First-principles data

ωB97X-D3(BJ) gives gaseous GaH2Cl⁺ (doublet, cation of: chlorodihydridogallium) a Hirshfeld charge q(Ga) of 0.77 e, a Hirshfeld q$_{min}$(H) of 0.02 e, a most positive H net atomic charge by Hirshfeld partitioning of 0.10 e, a Hirshfeld charge q(Cl) of 0.11 e, a Hirshfeld spin population on the Ga atom of 0.16 and a minimum Hirshfeld spin population on any H atom of 0.03.
ωB97X-D3(BJ) predicts that gaseous GaMe(SMe)⁺ (singlet, cation of: (methanethiolato)(methyl)gallium) has a Hirshfeld charge q(Ga) of 0.77 e, a Hirshfeld (stockholder) charge of the coordinated methyl group of 0.08 e and a Hirshfeld charge on the methanethiolato ligand of 0.15 e.
ωB97X-D3(BJ) predicts that gaseous GaCl2(SMe)⁺ (doublet, cation of: dichloro(methanethiolato)gallium) has a Hirshfeld charge q(Ga) of 0.60 e, a partial charge per Cl atom (Hirshfeld) of -0.07 e, a Hirshfeld charge on the methanethiolato ligand of 0.54 e, a Hirshfeld spin population on the Ga atom of 0.04, an integrated spin density on each Cl atom (Hirshfeld partitioning) of 0.00 and a Hirshfeld spin population on the methanethiolato ligand of 0.96.
ωB97X-D3(BJ) predicts that gaseous GaBr2I (name: dibromoiodogallium) has a Hirshfeld charge q(Ga) of 0.40 e, a partial charge per Br atom (Hirshfeld) of -0.15 e and a Hirshfeld charge q(I) of -0.09 e.